Calculated properties

We ran MACE-MPA-0 (machine-learned potential) on Tl3InP2Bi2 (space group C2) and found that its bulk modulus is 37 GPa.
We ran Stillinger-Weber (force field) on ordered HgS0.8Te0.2 (space group R3m) and found that its bulk modulus is 62 GPa.
We ran PET-OMAD-S (machine-learned potential) on Mo6SnPt (space group Pm-3) and found that its bulk modulus is 247 GPa.
We ran GGA-PBEsol on potassium lithium mercury selenide (KLiHgSe2) (space group I-4m2) and found that its bulk modulus is 25 GPa.